First-principles data

formula, symmetry, method, "energy of mixing ΔE_mix (reference states: Mg₂Ge and Mg₂Si, both in space group Fm3̄m) [meV per atom]"
Mg4SiGe, P4/mmm, HSE, 0.171